Calculated properties

Compound; Space group; Case; Theory; Result
zirconium vanadium antimonide ZrV6Sb6; P6/mmm, hexagonal; -; PBE; "cell length a 5.496 Å; c lattice constant 9.054 Å"
GeSi2; Cm, monoclinic; -; PBE; "cell length a 14.61 Å; b lattice parameter 3.922 Å; c lattice constant 9.377 Å; ρ_calc 3.313 g/cm3; mean nearest-neighbour distance 2.389 Å; β angle of the conventional unit cell 106.0 °"
MgCd3O4; P3m1; -; LDA; "cell length a 3.464 Å; c lattice constant 11.32 Å; ρ_calc 6.006 g/cm3; mean nearest-neighbour distance 2.086 Å; shortest bond length from Cd to its first coordination sphere 2.151 Å; maximum distance from Cd to its first-shell neighbors 2.181 Å"
platinum palladium nickel germanide PtPdNi2Ge4; Pm, monoclinic; +2% biaxial strain in the (001) plane; r²SCAN; "cell length a 5.651 Å; b lattice parameter 3.634 Å; c lattice constant 5.910 Å; ρ_calc 9.706 g/cm3; mean nearest-neighbour distance 2.428 Å; shortest bond length from Pt to its first coordination sphere 2.419 Å"